DFT results

tetragonal In<sub>2</sub>AuBaGe (I4mm) / r²SCAN / unit-cell edge length a: 4.714 Å / c-axis length: 11.69 Å
hexagonal C (P6/mmm), 2D form, number of layers: 1 / N12-SX / calculated band-gap energy: 0.0 eV; vs measured: C (graphene, P6/mmm): band gap = 0.26 eV (film, epitaxial monolayer on SiC, substrate-induced gap)